AgAlSiTe3Se (No. 1) by r2SCAN meta-GGA => average volume per atom 30 Å^3/atom
TaNi6In (P4/mmm) by PBEsol+DMFT => largest persistent d-electron local moment in the paramagnet 0.051 μB, largest instantaneous d-electron local moment 1.030 μB
cooperite (PtS), neutral native Pt interstitial (Pt_i), Pt-rich chemical potentials, 32 atoms per supercell, biaxial ε_∥ = +1.5% in (001) by PET-OMAD-S (machine-learned potential) => defect formation energy 2.7 eV
Ba3Fe2O5Br2 (I213) by HSE06 hybrid DFT (remark: not the ground state) => theoretical width of the largest electronic gap close to E_F 3.368 eV, theoretical occupied-unoccupied gap 3.368 eV, largest local magnetic moment (spin contribution) 4.118 μB